When an ordered monolayer of the aminosilane C10H12F5NSi (O-H* + R-SiMe2(NMe2) → O-SiMe2R* + HNMe2, R = pentafluorophenyl) on 4H-SiC(0001), with one OH on each top Si atom (3.05 molecules per nm², 2 per cell) is calculated with rev-vdW-DF2 (remark: this kind of calculation missed its lab check; on the hexagonally stacked one of this polytype's two terraces; such changes were mostly too negative; the uncoated slab has two close forms, which differ in work function), the change in work function after coating, taken as the vacuum-level step with band bending neglected is 1.02 eV.
We ran DFT (r2SCAN) on the Ti_Mo-B_i pair in molybdenum [Im-3m] (108-site supercell, pair separation 1.98 Å, 4 common host neighbors, B coordinated by 5 Mo) and found that its closest B-Mo contact is 1.98 Å.
We ran B3LYP-D4/C-PCM on the aqueous cleavage of the Si-O bond of Si(OH)2F-OSi(OH)3 (a cluster model of SiO2) by F⁻ (6 further explicit waters, etchant at 1 mol/L, associative path) (remark: this method missed its lab check) and found that its Gibbs free energy rise ΔG (25 °C, between the two barrier-defining points of ωB97M-V) is 60.5 kJ/mol.
When a Cl atom (bonded to In, and to Ir of the surface; one of 2 alike) of intact adsorbed InCl3 on Ir(111), with a quarter layer of O in fcc hollows (2×2) (coverage 0.98 per nm²) is calculated with r²SCAN ΔSCF on r²SCAN+rVV10 geometries (remark: its lab check passed, but had no case like this; partly dissociated, with a bond stretched by over 18%), the Cl 2p3/2 core-level binding energy (CLBE, Fermi-level reference, aligned to one measured peak) is 197.44 eV.
When a cadmium-on-indium substitution in c-indium(III) oxide (charge +1, spin 1, on the In site with 6 O at a mean 2.19 Å, about C2 symmetry, nucleus: In with 6 O at 2.13 to 2.22 Å, 4.33 Å from the atom with the most spin, mean of 2 alike) is calculated with DD-PBE0 on HSE06 geometries (remark: a lower, rearranged state exists), the quadrupolar coupling constant CQ of ¹¹⁵In is -108 MHz and the net unpaired spin inside the atomic Voronoi polyhedron is -0.001 electrons.
We ran DFT (r2SCAN) on V dopant replacing Si at the Frank partial bounding an intrinsic stacking fault in silicon [Fd-3m] (Burgers vector 1/3⟨111⟩, line along ⟨110⟩, fault plane (111), core structure: 5/7 ring, with every atom fourfold, one defect per 15.4 Å of line) (remark: this method missed its lab check) and found that its binding energy to the dislocation (positive = attractive) at a Fermi level 0.15 eV above the VBM is 2.11 eV and its binding energy to the dislocation (positive = attractive) at a Fermi level 0.54 eV above the VBM is 1.72 eV.
We ran r²SCAN+rVV10 on the etch step *Ta + *OH + HBr(g) → *Ta-Br + H2O(g) (HBr turning OH into H2O) on a-Ta2O5 surface with OH coverage of 4.7 nm⁻² (before the step the site Ta has bonds to O of 1.86, 1.90, 1.93, 1.97, 2.16 and 2.17 Å, 1.27 nm² slab cell) (remark: one patch of a glass that a learned potential made; the surface is metastable, as it has a lower form) and found that its new Ta-Br bond length in the product is 2.55 Å.
We ran DFT (r2SCAN) on an O vacancy with added H near the interface of amorphous ZrO2 on amorphous Al2O3 (0.1 Å into the amorphous Al2O3 from interface 1) (remark: one site in one model; the defect moves or rebonds away from this site; a lower structure may be missing; the passivant doesn't stay bonded at the defect; includes a wider rearrangement of the stack; not checked against measurements) and found that its dissociation energy for release of a free H atom, EF = E_VBM of a-ZrO2 is 4.50 eV and its energy gain on capture of a free H atom (positive if bound), Fermi level at the centre of the a-ZrO2 gap is 2.50 eV.